Calculated properties

At the r²SCAN level, the Ir interstitial (Ir$_{\mathrm{i}}$) in GaN (net spin moment: 0 μB for charge +3, 1 μB for charge +2, metastable defect configuration for charge +2) (remark: one charge is never the lowest (negative U)) shows a mass-weighted displacement ΔQ between the charge states (+3/+2) of 3.19 amu^½ Å and a largest displacement of an atom between the charge states (+3/+2) of 0.25 Å.
At the r²SCAN level, a Pd-for-Hf substitution (Pd$_{\mathrm{Hf}}$) in monoclinic HfO$_2$ (total spin moment of 1 μB in the +1 charge state and 0 μB in the 0 charge state) (remark: one charge would lose its carrier to a band) shows a mass-weighted displacement ΔQ between the charge states (+1/0) of 2.25 amu^½ Å and a largest displacement of an atom between the charge states (+1/0) of 0.11 Å.
According to DD-r2SCAN, Pd on Si's site in alpha-quartz SiO2 in P3221 (net spin 1 μB at charge -1 and 0 μB at charge -2, in a metastable form at charge -2) (remark: a lower state was found) has a mass-weighted displacement ΔQ between the charge states (-1/-2) of 7.21 amu^½ Å and a largest displacement of an atom between the charge states (-1/-2) of 0.51 Å.
According to HISS, a Si vacancy neighboring the Cl interstitial (V$_{\mathrm{Si}}$–Cl$_{\mathrm{i}}$) in Si (total spin moment of 1 μB in the +2 charge state and 0 μB in the +1 charge state) (remark: may be a broken-symmetry spin state) has a mass-weighted displacement ΔQ between the charge states (+2/+1) of 2.43 amu^½ Å and a largest displacement of an atom between the charge states (+2/+1) of 0.36 Å.